Computed values

* rhombohedral ordered ZrW$_{1.25}$Mo$_{0.75}$ (R-3m), (01-15) face: r²SCAN surface energy 3.10 J/m2